Simulation summary

a-SiO2 (4.1 OH/nm²), gain peak (mostly the umbrella of CH3 bonded to Si) in the infrared difference spectrum (after less before, reacting groups only, field normal to the surface, 20 cm-1 line width) of the step O-H* + SiMe3Cl → O-SiMe2Cl* + CH4, A_cell = 1.5 nm²
functional: r²SCAN+rVV10
remark: not checked against measurements; one small patch, and a learned potential made the glass; the product may have lower forms
height-matched single-line IR intensity gained per simulation cell: 24 km/mol

bare Si(001)-2×1, gain peak (mostly the Si-H stretch of SiH bonded to three Si) in the infrared difference spectrum (after less before, reacting groups only, field normal to the surface, 20 cm-1 line width) of the step SiH2Cl2(g) → SiHCl2* + H* (at the two atoms of one dimer (bare Si and bare Si)), A_cell = 2.4 nm²
functional: r²SCAN+rVV10
remark: not checked against measurements; this method's intensities are noisy on Si and Ge, and weak ones by twofold or more; the product may have lower forms
height-matched single-line IR intensity gained per simulation cell: 7.5 km/mol